Li1 O3 Ta1 in R$\bar{3}$c
functional: DFT-r2SCAN
harmonic mean of the directional hole effective masses: 1.706 mₑ

Ge2 N4 Si1 in Pm
functional: DFT-PBEsol
harmonic mean of the directional hole effective masses: 1.500 mₑ

O5 Ta2 in Cmmm, +1.5% strain applied along the [100] axis
functional: DFT-r2SCAN
harmonic mean of the directional hole effective masses: 2.214 mₑ

Mg1 O4 Sn1 Zn1 in Imma, P = 6 GPa
functional: GLLB-SC
remark: doubtful
harmonic mean of the directional hole effective masses: 1.886 mₑ

W3MoS8 in Imm2, +2.25% biaxial strain in the (010) plane
functional: DFT (LDA)
harmonic mean of the directional hole effective masses: 0.577 mₑ

Y2Sc4InN7 in R3m
functional: DFT (LDA)
remark: doubtful: the gap is so narrow that the bands may be inverted
harmonic mean of the directional hole effective masses: 0.621 mₑ

Al4Se3S in P3m1
functional: PBE+D3(BJ)
harmonic mean of the directional hole effective masses: 0.463 mₑ

Na2TaNbO6 in R-3
functional: r²SCAN+rVV10
remark: doubtful
harmonic mean of the directional hole effective masses: 3.256 mₑ